Computed values

crystal	space group	functional	result
Sb	Fm-3m	CHGNet 0.3.0 (machine-learned potential)	elastic constant C11 11.74 GPa; elastic constant C12 23.70 GPa; elastic constant C44 -3.00 GPa
NiCd3	Pm-3m	PBE	theoretical band gap 0.00 eV
SiTiN2	R-3m, rhombohedral	SevenNet-l3i5 (machine-learned potential)	elastic constant C44 165.7 GPa
Ge6SSe2Te3	C2/m, monoclinic	PBEsol	energy of formation -0.17 eV/atom